First-principles data

| crystal | symmetry | system | functional | result |
|---|---|---|---|---|
| La6RhCo | R-3 | - | HSEsol | mean density of states in a window of roughly ±0.4 eV centred on EF 0.877 states/eV per atom |
| Ag₃Pd₄Te | I4/mmm, tetragonal | neutral palladium-site vacancy (VPd), supercell of 32 atoms | HSE12 | mean density of states in a window of roughly ±0.4 eV centred on EF 0.306 states/eV per atom |
| orthorhombic copper germanate | Pmma, orthorhombic | - | PBEsol+D3(BJ) | mean density of states in a window of roughly ±0.4 eV centred on EF 0.208 states/eV per atom; degree of spin polarisation around EF -41.73 %; largest local magnetic moment (spin contribution) 0.600 Bohr magnetons |
| Ta₄ZrC₃ | P6₃/mmc, hexagonal | - | rMS-RPBEl | mean density of states in a window of roughly ±0.4 eV centred on EF 0.490 states/eV per atom |
| RuNi3Si4 | R3 | neutral Si vacancy (next to 6 Ni, 1 Ru and 6 Si), 32-atom cell | DFT (PBEsol) | mean density of states in a window of roughly ±0.4 eV centred on EF 0.302 states/eV per atom |
| YLa₂Sb₂ | P4/mbm, tetragonal | neutral interstitial carbon (Cᵢ), supercell of 30 atoms | DFT (PBEsol) | mean density of states in a window of roughly ±0.4 eV centred on EF 0.777 states/eV per atom |
| CoFeCr₆B₄ | Amm2, orthorhombic | - | DFT (PBEsol) | mean density of states in a window of roughly ±0.4 eV centred on EF 0.758 states/eV per atom; mixing energy relative to Cr₃FeB₂ and Cr₃CoB₂ in the Fmm2 structure -1.364 meV atom⁻¹ |
| SnCdCu₂Se₂Te₂ | Fmm2, orthorhombic | - | DFT-LDA | mean density of states in a window of roughly ±0.4 eV centred on EF 0.164 states/eV per atom |